Within vdW-DF-cx, Ac2NI3 (C2/m, monoclinic) is found to have a net magnetic moment of 0.0 μB per atom.
Within DFT (r2SCAN), IrCu2Ag (P-3, trigonal) is found to have a net magnetic moment of 0.0 μB per atom.